First-principles data

CCSD(T)//ωB97X-D3(BJ) gives gas-phase AsOBr2 fragmenting into AsOBr and atomic bromine (remark: not checked against measurements) a bond dissociation energy at 0 K of 0.69 eV.
B2GP-PLYP-D3(BJ)//ωB97X-D3(BJ) gives gas-phase CF3NO fragmenting into CF2NO and atomic fluorine (parent molecule: trifluoronitrosomethane) (remark: not checked against measurements) a bond dissociation energy at 0 K of 4.22 eV.
PBE0-D3(BJ)//ωB97X-D3(BJ) gives gas-phase RhO3 fragmenting into RhO2 and atomic oxygen (remark: not checked against measurements; the double hybrid and the other functionals disagree) a bond dissociation energy at 0 K of 3.11 eV.
ωB97M-V//ωB97X-D3(BJ) predicts that gas-phase GaHCl2 fragmenting into GaCl2 and atomic hydrogen (remark: not checked against measurements) has a bond dissociation energy at 0 K of 3.27 eV.
B2GP-PLYP-D3(BJ)//ωB97X-D3(BJ) predicts that the gas-phase dissociation InMe2(NMe3) → InMe(NMe3) + CH3 (remark: not checked against measurements) has a bond dissociation energy at 0 K of 1.19 eV.
CCSD(T)//ωB97X-D3(BJ) predicts that gas-phase SiCl(NH2) fragmenting into Si(NH2) and atomic chlorine (remark: not checked against measurements) has a bond dissociation energy at 0 K of 4.47 eV.
CCSD(T)//ωB97X-D3(BJ) predicts that gas-phase MoO2(NH2) fragmenting into MoO(NH2) and atomic oxygen (remark: not checked against measurements; some of this molecule's thresholds have a large triples correction) has a bond dissociation energy at 0 K of 6.68 eV.
r2SCAN-D4//ωB97X-D3(BJ) predicts that gas-phase CoCl2(NH2) fragmenting into CoCl(NH2) and atomic chlorine (remark: not checked against measurements; an electronic state is unsure) has a bond dissociation energy at 0 K of 2.87 eV.
B2GP-PLYP-D3(BJ)//ωB97X-D3(BJ) gives the gas-phase dissociation Ru(CO)(N2) → Ru(CO) + N2 (remark: not checked against measurements) a bond dissociation energy at 0 K of 0.92 eV.
B2GP-PLYP-D3(BJ)//ωB97X-D3(BJ) gives gas-phase C2F5CN fragmenting into CF2CF2CN and atomic fluorine (parent molecule: pentafluoropropionitrile) (remark: not checked against measurements) a bond dissociation energy at 0 K of 5.21 eV.
CCSD(T)//ωB97X-D3(BJ) predicts that the gas-phase dissociation ZnH(NEtMe) → ZnH + NEtMe (remark: not checked against measurements) has a bond dissociation energy at 0 K of 3.27 eV.
B2GP-PLYP-D3(BJ)//ωB97X-D3(BJ) predicts that the gas-phase dissociation Zr(CH2SiMe3)Cl3 → Zr(CH2SiMe3)Cl2 + Cl (remark: not checked against measurements) has a bond dissociation energy at 0 K of 5.18 eV.
PBE0-D3(BJ)//ωB97X-D3(BJ) predicts that the gas-phase dissociation Ta(OMe)5 → Ta(OMe)4 + OCH3 (remark: not checked against measurements) has a bond dissociation energy at 0 K of 4.25 eV.
ωB97M-V//ωB97X-D3(BJ) predicts that the gas-phase dissociation TaF5(NH3) → TaF5 + NH3 (remark: not checked against measurements) has a bond dissociation energy at 0 K of 1.33 eV.
CCSD(T)//ωB97X-D3(BJ) predicts that gas-phase CoS2 fragmenting into CoS and atomic sulfur (remark: not checked against measurements; a ground state's spin is unsure) has a bond dissociation energy at 0 K of 2.45 eV.
B2GP-PLYP-D3(BJ)//ωB97X-D3(BJ) predicts that the gas-phase dissociation MoCl4(OiPr) → MoCl4 + OiPr (remark: not checked against measurements) has a bond dissociation energy at 0 K of 2.73 eV.
B2GP-PLYP-D3(BJ)//ωB97X-D3(BJ) gives the gas-phase dissociation CoCp(CO)(PH3) → CoCp(CO) + PH3 (remark: not checked against measurements; the double hybrid and the other functionals disagree) a bond dissociation energy at 0 K of 2.07 eV.
PBE0-D3(BJ)//ωB97X-D3(BJ) predicts that the gas-phase dissociation InCl3(NCMe) → InCl2(NCMe) + Cl (NCMe: acetonitrile) (remark: not checked against measurements) has a bond dissociation energy at 0 K of 3.91 eV.
ωB97M-V//ωB97X-D3(BJ) predicts that the gas-phase dissociation Ta(NtBu)(NMe2)3 → Ta(NtBu)(NMe2)2 + NMe2 (remark: not checked against measurements) has a bond dissociation energy at 0 K of 3.99 eV.
ωB97M-V//ωB97X-D3(BJ) gives the gas-phase dissociation InCl2(NMe3) → InCl(NMe3) + Cl (remark: not checked against measurements) a bond dissociation energy at 0 K of 2.44 eV.
PBE0-D3(BJ)//ωB97X-D3(BJ) gives the gas-phase dissociation ZrCl4(NCMe) → ZrCl3(NCMe) + Cl (NCMe: acetonitrile) (remark: not checked against measurements) a bond dissociation energy at 0 K of 4.58 eV.
r2SCAN-D4//ωB97X-D3(BJ) gives the gas-phase dissociation Ru(CO)4(PH3) → Ru(CO)4 + PH3 (remark: not checked against measurements) a bond dissociation energy at 0 K of 1.25 eV.
PBE0-D3(BJ)//ωB97X-D3(BJ) predicts that the gas-phase dissociation SnMe3(SiH3) → SnMe2(SiH3) + CH3 (remark: not checked against measurements) has a bond dissociation energy at 0 K of 2.81 eV.
ωB97M-V//ωB97X-D3(BJ) gives gas-phase FeI(CO)2 fragmenting into Fe(CO)2 and atomic iodine (remark: not checked against measurements) a bond dissociation energy at 0 K of 3.03 eV.
CCSD(T)//ωB97X-D3(BJ) gives the gas-phase dissociation SiHClBr2 → SiHBr2 + Cl (remark: not checked against measurements) a bond dissociation energy at 0 K of 4.61 eV.
ωB97M-V//ωB97X-D3(BJ) gives the gas-phase dissociation IrCp(CO)(PF3) → IrCp(PF3) + CO (remark: not checked against measurements; a ground state's spin is unsure) a bond dissociation energy at 0 K of 2.91 eV.
r2SCAN-D4//ωB97X-D3(BJ) gives the gas-phase dissociation InMe2(Me-amd) → InMe2 + Me-amd (Me-amd: N,N'-dimethylacetamidinato) (remark: not checked against measurements) a bond dissociation energy at 0 K of 3.39 eV.
ωB97M-V//ωB97X-D3(BJ) predicts that the gas-phase dissociation Mg(OH)(OiPr) → Mg(OH) + OiPr (remark: not checked against measurements) has a bond dissociation energy at 0 K of 4.13 eV.
B2GP-PLYP-D3(BJ)//ωB97X-D3(BJ) predicts that the gas-phase dissociation YMe2(OH) → YMe(OH) + CH3 (remark: not checked against measurements) has a bond dissociation energy at 0 K of 2.67 eV.
B2GP-PLYP-D3(BJ)//ωB97X-D3(BJ) predicts that cleavage of the InH3–H2O bond in gas-phase InH3(OH2) (remark: not checked against measurements) has a bond dissociation energy at 0 K of 0.42 eV.
r2SCAN-D4//ωB97X-D3(BJ) gives the gas-phase dissociation Ga(C5Me5)Me → GaMe + C5Me5 (remark: not checked against measurements) a bond dissociation energy at 0 K of 1.14 eV.
r2SCAN-D4//ωB97X-D3(BJ) gives the gas-phase dissociation Se(OEt) → Se + OEt (remark: not checked against measurements; a structure keeps a stray imaginary mode) a bond dissociation energy at 0 K of 2.33 eV.